Calculated properties

At the r2SCAN level, Sn2Hf11N10 (P6_3/mmc) shows a net spin moment of 0.00 μ_B/atom.

According to r2SCAN, Al2Ti2N (R-3m) has a net spin moment of 0.00 μ_B/atom.

According to r²SCAN+rVV10, Al4In8SbAs11 (Pm) has a net spin moment of 0.00 μ_B/atom.

According to r²SCAN+rVV10, LiMg2Te2I (Cmc21) has a net spin moment of 0.00 μ_B/atom.

At the r2SCAN level, Y2Si2O7 (Fd-3m) shows a net spin moment of 0.00 μ_B/atom.

At the PBEsol level, Co21Nb2C6 (Fm-3m) shows a net spin moment of 0.57 μ_B/atom.

According to HSEsol, Li2Ba2Mg2Al2GeSiN8 (P-4) has a net spin moment of 0.00 μ_B/atom.

At the r2SCAN level, Zr11N12 (R-3m) shows a net spin moment of 0.00 μ_B/atom.

According to r²SCAN+rVV10, GaZnCuPt (F-43m) has a net spin moment of 0.00 μ_B/atom.

According to r2SCAN, AlIn2TlS4 (C2/c) has a net spin moment of 0.00 μ_B/atom.

At the HSE06 level, stannous sulfate (Pnma) shows a net spin moment of 0.00 μ_B/atom.

At the r2SCAN level, Al7Ni2Mn7 (Pmmm) (remark: the magnetic order is undecided) shows a net spin moment of 0.72 μ_B/atom.